Sn3ZnO4 [No. 107], -2% uniaxial deformation along [001] by PBE+U+D3(BJ)-ATM → conduction-band effective mass 0.33 mₑ
TaAu3S2Te2 [No. 35], under biaxial strain of -1.6% in the (010) plane by DFT (LDA) → conduction-band effective mass 0.25 mₑ
TiGe3O8 [Immm], on the lattice of TiSi3O8 by DFT-PBE (remark: doubtful) → conduction-band effective mass 1.42 mₑ
ScAl3O6 [Cm], +1.2% biaxial strain in the (100) plane by DFT (r2SCAN) (remark: doubtful) → conduction-band effective mass 1.47 mₑ
InGa2N3 [I-4m2], -1% uniaxial strain along [001] by DFT (LDA) → conduction-band effective mass 0.09 mₑ
NbAlLu4O10 [No. 9], under biaxial strain of -3.6% in the (100) plane by DFT (r2SCAN) (remark: doubtful) → conduction-band effective mass 4.64 mₑ
Li3SbO4 [No. 139] by DFT-PBEsol → conduction-band effective mass 0.58 mₑ
Ag3NaI4 [No. 215], under biaxial strain of +0.75% in the (001) plane by DFT-PBEsol → conduction-band effective mass 0.21 mₑ
PbHfO3 [Pbam], +1% uniaxial strain along [010] by DFT (r2SCAN) → conduction-band effective mass 0.35 mₑ
ordered W0.5Mo0.5O2 [No. 187] by MS2 → conduction-band effective mass 0.62 mₑ
HfSiC2 [No. 160] by DFT-PBE (remark: doubtful) → conduction-band effective mass 0.63 mₑ
NbSe2Br2 [No. 12], under biaxial strain of +3.6% in the (001) plane, other dimensions fixed by r2SCAN+D3(BJ)-ATM → conduction-band effective mass 0.65 mₑ
Ba3ZrPb2O9 [P-3m1] by DFT-PBEsol → conduction-band effective mass 0.21 mₑ
PI3 [No. 148] by rev-vdW-DF2 (remark: doubtful) → conduction-band effective mass 0.71 mₑ
HgZnCd4Te6 [No. 6] by DFT (r2SCAN) → conduction-band effective mass 0.07 mₑ
Al3Se2S [No. 8] by PBE+D3(BJ) (remark: doubtful) → conduction-band effective mass 0.45 mₑ
AgRb5Te3 [No. 189] by PBE+D3(BJ) → conduction-band effective mass 0.25 mₑ
W2S3Te [Imm2] by optB88-vdW → conduction-band effective mass 0.45 mₑ
TiMgO3 [No. 148], at the lattice parameters of MgSnO3 by GLLB-SC (remark: doubtful) → conduction-band effective mass 4.49 mₑ
In2ZnO4 [No. 62], +2.4% uniaxial deformation along [100] by DFT-PBEsol → conduction-band effective mass 0.22 mₑ
ZrSn2S6 [No. 164], at the lattice parameters of Sn2PtS6 by PBE+D3(BJ) → conduction-band effective mass 0.56 mₑ
V4AgLuO12 [No. 2], under biaxial strain of +1% in the (001) plane, other dimensions fixed by DFT-PBEsol (remark: doubtful) → conduction-band effective mass 2.55 mₑ
BiSb5Se3Te6, 2D sheet, uniaxially strained by -1.5% along a shortest lattice vector by revPBE+D3(BJ) → conduction-band effective mass 0.11 mₑ
TiO2 [No. 227] by DFT-PBEsol → conduction-band effective mass 0.94 mₑ [experiment: TiO2 (anatase, I41/amd): electron mass 1 m_e (single crystal)]